{"compound": "cadmium nickel bromide CdNi2Br6", "system": "nanosheet, uniaxial strain of +2% in the sheet plane, transverse to the shortest primitive vector", "method": "PBE+U", "electron affinity χ [eV]": 4.37}
{"compound": "ordered Hf0.5Zr0.5N", "space_group": "C2", "method": "r2SCAN", "ΔH_f [eV/atom]": -1.99}
{"compound": "magnesium silver phosphide MgAgP", "space_group": "Pnma", "method": "PBEsol", "remark": "doubtful: it includes the strain energy of another functional's geometry", "ΔH_f [eV/atom]": -0.33}
{"compound": "ZrPtS2Se2", "space_group": "P2/m", "method": "PBE+D3(BJ)", "average volume per atom [Å3/atom]": 21.3}
{"compound": "CsPbCl2Br", "space_group": "P4/mmm", "system": "-1.2% biaxial strain in the (100) plane", "method": "PBE", "strain energy [meV per atom]": 1.944, "mean in-plane stress σ_∥ (positive = tensile) [GPa]": -0.662}
{"compound": "ZrFe4P2", "space_group": "P42/mnm", "method": "PBE", "magnetization M [μ_B/atom]": 0.74}
{"compound": "Al3NPAs", "space_group": "P3m1", "system": "+2% equibiaxial strain in (0001)", "method": "r2SCAN", "strain energy [meV per atom]": 8.582, "mean in-plane stress σ_∥ (positive = tensile) [GPa]": 3.823}
{"compound": "Li2TaNbO6", "space_group": "R3", "system": "+1.6% uniaxial strain along [0001], other dimensions held", "method": "PBEsol", "remark": "doubtful", "average electron effective mass [m0]": 1.35}
{"compound": "WC-type MoN", "space_group": "P-6m2", "method": "LDA", "remark": "doubtful: it includes the strain energy of another functional's geometry", "E − E(NiAs-type) [meV per atom]": 98.16}
{"compound": "zirconium tin oxide ZrSnO4", "space_group": "P-3m1", "system": "+1.5% equibiaxial strain in (0001)", "method": "PBE+D3(BJ)", "average volume per atom [Å3/atom]": 14.2}
{"compound": "lanthanum yttrium aluminum oxide LaYAl2O6", "space_group": "R32", "system": "+2.4% (0001) biaxial strain, out-of-plane dimension fixed", "method": "PBE", "strain energy [meV per atom]": 17.14, "mean in-plane stress σ_∥ (positive = tensile) [GPa]": 10.44}
{"compound": "MgZnSn2O6", "space_group": "Pm", "system": "+1.5% uniaxial strain along [010], other dimensions held", "method": "PBEsol", "⟨d_NN⟩ [Å]": 2.045, "min. O–1NN distance [Å]": 2.018, "longest O bond length in the first coordination shell [Å]": 2.295}
{"compound": "lanthanum disilicate", "space_group": "P2_1/m", "method": "PBEsol", "remark": "without LO-TO splitting", "ω_max(Γ) [cm-1]": 1001}
{"compound": "titanium niobium molybdenum silicide TiNbMoSi6", "space_group": "P2", "system": "+2.25% (001) biaxial strain, out-of-plane dimension fixed", "method": "r2SCAN", "average DOS within approximately ±0.2 eV of the Fermi level [states/eV per atom]": 0.308, "mean in-plane stress σ_∥ (positive = tensile) [GPa]": 9.920}
{"compound": "hafnium tungsten titanium oxide HfWTi2O8", "space_group": "Pm", "method": "PBEsol", "remark": "doubtful", "average DOS within approximately ±0.4 eV of the Fermi level [states/eV per atom]": 0.417}
{"compound": "Hf2ZrS2Se4", "system": "nanosheet, uniaxial strain of +2.25% in the sheet plane, transverse to the shortest primitive vector", "method": "CHGNet 0.3.0 (machine-learned potential)", "remark": "without LO-TO splitting", "ω_max(Γ) [cm-1]": 256}
{"compound": "VCoNiSi3", "space_group": "R3m", "system": "+1.2% uniaxial strain along [0001]", "method": "PBEsol", "average DOS within approximately ±0.4 eV of the Fermi level [states/eV per atom]": 0.533, "strain energy [meV per atom]": 1.615, "axial stress under uniaxial loading (tensile positive) [GPa]": 3.222}
{"compound": "strontium titanium tin oxide Sr2TiSnO6", "space_group": "Pmm2", "system": "with the lattice vectors of Ba2TiSnO6", "method": "PBEsol", "⟨d_NN⟩ [Å]": 2.097, "mean Sr-site bond distance (CN = 12) [Å]": 2.882}
{"compound": "sodium indium sulfide Na2In2S3", "space_group": "C2/m", "system": "-0.8% equibiaxial strain in (010)", "method": "PBE0@PBE", "theoretical minimum direct band gap [eV]": 2.780}
{"compound": "indium gallium aluminum sulfide InGa2AlS6", "space_group": "Cm", "method": "HSE06@PBE", "theoretical minimum direct band gap [eV]": 2.224}
{"compound": "Co-Pd-Ni compound Co2PdNi2", "space_group": "R-3m", "system": "+2% equibiaxial strain in (0001)", "method": "SevenNet-l3i5 (machine-learned potential)", "strain energy [meV per atom]": 10.53, "mean in-plane stress σ_∥ (positive = tensile) [GPa]": 6.747}
{"compound": "rock-salt MgS", "space_group": "Fm-3m", "method": "PBE", "theoretical minimum direct band gap [eV]": 3.825}
{"compound": "LiI", "space_group": "Fm-3m", "system": "-3% biaxial strain in the (001) plane, other dimensions held", "method": "PBEsol", "strain energy [meV per atom]": 9.461, "mean in-plane stress σ_∥ (positive = tensile) [GPa]": -2.056}
{"compound": "alpha-quartz silica", "space_group": "P3_221", "system": "-2.4% equibiaxial strain in (0001)", "method": "PBE", "remark": "doubtful", "direction-averaged hole mass m_h (harmonic mean) [m0]": 3.480}